Calculations on antipolar orthorhombic (Pbca) Hf0.5Zr0.5O2 with Ti on 12.5% of the cation sites (clamped to the polar phase's (111) plane at -2% biaxial strain, in its own lowest orientation, one quasi-random Hf14Zr14Ti4O64 cell) with r2SCAN (remark: not checked against measurements) yield a shortest edge of the pseudocubic cell of 4.954 Å, a middle edge of the pseudocubic cell of 5.016 Å and a longest edge of the pseudocubic cell of 5.193 Å.